Computed values

Compound; System; Method; Remark; Result
C interstitial near the SiO2/4H-SiC(11-20) interface; 2.5 Å into the amorphous SiO2 from interface 2, bonded to 2 O + 1 Si at charge +2, bonded to 2 O + 1 Si at charge -2, Fermi level at the VBM of 4H-SiC, against graphite; HISS; "one site in one model; includes a wider rearrangement of the stack; its rebonding leaves an atom further out short of a bond; not checked against measurements"; "formation energy (q = -1) 6.22 eV; formation energy (q = -2) 9.86 eV"
CCHCHCCHC* on Al/Ru-terminated RuAl(110); -; rev-vdW-DF2; this method missed its lab check; formation energy referenced to gas-phase CH4 and H2 6.55 eV